Computed values

Q: What does r2SCAN meta-GGA give for MgScNi (I4mm)?
A: The cell volume per atom is 17.9 A^3/atom.

Q: What does r2SCAN meta-GGA give for rhombohedral Lu₄Al₃N₇ (R3m, rhombohedral)?
A: The cell volume per atom is 11.2 A^3/atom.

Q: What does PET-OMat-S (machine-learned potential) give for tetragonal SrNi₂In₂ (I4/mmm, tetragonal)?
A: The G_VRH is 25.96 GPa, the Hill Young's modulus EH is 68.93 GPa, the elastic stiffness c11 is 103.9 GPa, the elastic stiffness c12 is 38.99 GPa, the elastic stiffness c13 is 54.74 GPa and the elastic stiffness c33 is 96.30 GPa.

Task: estimate the mBEEF result for rhombohedral Mg₂GaBiO₆ (R3, rhombohedral) (remark: doubtful: the cell isn't fully relaxed).
Answer: directional harmonic mean hole mass ⟨1/mh*⟩⁻¹ 2.013 m0

Task: estimate the DFT (PBEsol) result for Cu4TiTe2S2 (Fmm2) (remark: doubtful).
Answer: directional harmonic mean hole mass ⟨1/mh*⟩⁻¹ 0.950 m0

Task: estimate the optPBE-vdW result for tetragonal TaAgPtPd (I4̄m2, tetragonal).
Answer: calculated energy band gap 0.00 eV

Q: What does HSE06 hybrid DFT give for trigonal Ta₂Nb₄C₃N₃ (P3m1, trigonal)?
A: The formation energy per atom is -0.94 eV per atom.

Q: What does DFT (PBEsol) give for tetragonal Lu₂CrO₆ (I4̄2m, tetragonal) (+1.5% shear strain between [110] and [001])?
A: The min. optical phonon freq. at Γ (imag. as negative) is 73.44 1/cm, the average ε∞ is 4.688 and the static refractive index n(0) averaged over directions is 2.165.

Q: What does HSE06 hybrid DFT give for trigonal RhAg (P3̄m1, trigonal) (on the lattice of RhPd)?
A: The calculated energy band gap is 0.00 eV.

Q: What does DFT (PBEsol) give for orthorhombic MgCdHgTe₃ (Imm2, orthorhombic)?
A: The K0 is 40 GPa.

Task: estimate the MACE-MPA-0 (machine-learned potential) result for cubic ZrMnCoSi (F4̄3m, cubic).
Answer: frequency of the highest optical mode at Γ in the computed cell 330.7 1/cm

Task: estimate the HSE06 hybrid DFT result for K2TiWN4 (I-4).
Answer: cell volume per atom 17.4 A^3/atom

Task: estimate the r2SCAN+SOC result for orthorhombic HfZr₄ (Immm, orthorhombic) (-2% biaxial strain in the (010) plane).
Answer: cell volume per atom 22.3 A^3/atom

Task: estimate the DFT (PBEsol) result for rhombohedral LaMgAuAg (R3m, rhombohedral).
Answer: product of resistivity and electron mean free path, averaged over directions 11.68 10⁻¹⁶ Ω m², ρ0λ within the basal plane 9.671 10⁻¹⁶ Ω m², (ρλ)_c 19.98 10⁻¹⁶ Ω m², polycrystalline Poisson's ratio ν (Hill average) 0.329, longitudinal sound speed in the polycrystalline material 3.474 km/s and polycrystalline transverse sound velocity 1.754 km/s

Q: What does PET-OMAD-S (machine-learned potential) give for cubic ScZrW₄ (F4̄3m, cubic) (-2.25% biaxial strain in the (111) plane, other dimensions held)?
A: The E_strained − E_unstrained is 26.82 meV per atom and the average in-plane normal stress (+ tensile, − compressive) is -11.10 GPa.

Q: What does r2SCAN meta-GGA give for orthorhombic Cr₂PdNi₃P₃ (Amm2, orthorhombic)?
A: The net magnetic moment μ is 0.59 μB/atom.